First-principles data

Compound	System	Functional	Remark	Result
Si(100)-(2×1), with one F on each dimer atom	recoil ejection of F from the surface, kick 50° from the outward normal at a random open azimuth to the F atom, which has 1 F-Si bond to the surface and is outermost, 1.18 nm² cell at 0 K, one trajectory after a recoil of 9.212 eV	r2SCAN molecular dynamics	-	ΔE_pot(t = 9.76 fs) 2.14 eV; ΔE_pot(t = 22.88 fs) 4.47 eV; ΔE_pot(t = 44.21 fs) 6.02 eV; ΔE_pot(t = 64.37 fs) 6.00 eV; ΔE_pot(t = 83.08 fs) 6.10 eV
clean Pt(111) surface	one impact of a neutral 14.3 eV Xe atom, θ_i = 45° from the normal, impact parameters b_1 = 1.30 Å and b_2 = 0.93 Å (both top-layer Pt), T_s = 0 K, depth = 0 at the topmost host atom, negative above	r2SCAN molecular dynamics	one trajectory, not a mean	ΔE_pot(t = 1.3 fs) -0.06 eV; ΔE_pot(t = 16.5 fs) -0.10 eV; ΔE_pot(t = 30.6 fs) -0.13 eV; ΔE_pot(t = 44.8 fs) -0.04 eV; ΔE_pot(t = 59 fs) 0.39 eV; ΔE_pot(t = 73.6 fs) 1.66 eV
bare W(100)	one impact of a neutral 15 eV He atom, incident along the normal, on a line that passes 0.70 Å from W at the top and 1.64 Å from W 1.5 Å below the top, slab at 0 K, depths below the host's highest atom, negative above it	r2SCAN molecular dynamics	one trajectory, not a mean	ΔE_pot(t = 0.5 fs) 0.02 eV; ΔE_pot(t = 2.9 fs) 0.09 eV; ΔE_pot(t = 5.3 fs) 0.23 eV; ΔE_pot(t = 7.8 fs) 1.25 eV; ΔE_pot(t = 10.6 fs) 9.97 eV; ΔE_pot(t = 11.1 fs) 10.00 eV
chlorinated monoclinic HfO2(-111), with 2.3 terminal Cl and 6.9 bridging Cl per nm²	recoil ejection of Cl from the surface, kick along the outward normal to the Cl atom, which has 2 Cl-Hf bonds to the surface and lies 0.69 Å below the highest atom, 1.31 nm² cell at 0 K, one trajectory after a recoil of 6.276 eV	r2SCAN molecular dynamics	-	ΔE_pot(t = 9.17 fs) 0.78 eV; ΔE_pot(t = 19.6 fs) 2.03 eV; ΔE_pot(t = 29.52 fs) 2.93 eV; ΔE_pot(t = 43.26 fs) 3.74 eV; ΔE_pot(t = 59.35 fs) 4.33 eV; ΔE_pot(t = 77.29 fs) 4.71 eV